Calculated properties

Task: estimate the DFT-LDA result for the (112̄0) facet of O3-type CrNaS₂ (8.8 Å thick layer) (remark: doubtful: it includes the strain energy of another functional's geometry).
Answer: γ_surf 1.03 J/m^2

Q: What does PW91+U give for the (100) facet of Ti₂LaKO₆ in I4̄2m, tetragonal (10.9 Å thick layer) (remark: doubtful: it includes the strain energy of another functional's geometry)?
A: The γ_surf is 0.98 J/m^2.

Task: estimate the CHGNet 0.3.0 (machine-learned potential) result for the (100) facet of WAs₂ in C2/m, monoclinic (8.0 Å thick layer).
Answer: γ_surf 0.64 J/m^2

Task: estimate the PET-OMAD-S (machine-learned potential) result for the (0001) facet of dhcp Al (16.5 Å thick layer).
Answer: γ_surf 0.97 J/m^2
In experiments on Al (Fm-3m), the mean surface energy is 0.98 J/m² (solid-vapor surface).

Q: What does DFT-LDA give for the (010) facet of GaIn₅As₆ in Cm, monoclinic (13.0 Å thick layer) (remark: doubtful: it includes the strain energy of another functional's geometry)?
A: The γ_surf is 0.66 J/m^2.

Task: estimate the GGA-PBEsol result for the (100) facet of MoTaN in P4/nmm, tetragonal (7.7 Å thick layer) (remark: doubtful: it includes the strain energy of another functional's geometry).
Answer: γ_surf 3.54 J/m^2

Task: estimate the r2SCAN meta-GGA result for the (110) surface of RuNiCu in I4mm (5.5 Å film) (remark: doubtful: it includes the strain energy of another functional's geometry).
Answer: γ_surf 2.46 J/m^2

Q: What does r2SCAN meta-GGA give for the (101̄0) facet of ordered Ta₀.₅Nb₀.₅C in R3̄m, rhombohedral (3.6 Å thick layer) (remark: doubtful: it includes the strain energy of another functional's geometry)?
A: The γ_surf is 2.90 J/m^2.

Q: What does DFT-LDA give for the (110) surface of YScN2 in P4/mmm (7.1 Å film) (remark: doubtful: it includes the strain energy of another functional's geometry)?
A: The γ_surf is 1.26 J/m^2.

Q: What does GGA-PBEsol give for the (100) facet of monoclinic NbAlO₄ in C2/m, monoclinic (5.8 Å thick layer)?
A: The γ_surf is 0.69 J/m^2.

Q: What does RPBE give for the (101̄0) facet of Ga₃In₂AlAs₆ in P31m, trigonal (18.4 Å thick layer) (remark: doubtful: it includes the strain energy of another functional's geometry)?
A: The γ_surf is 0.35 J/m^2.

Task: estimate the GGA-PBEsol result for the (11-20) surface of Ga2Al3As4Sb in R3m (4.1 Å film).
Answer: γ_surf 0.58 J/m^2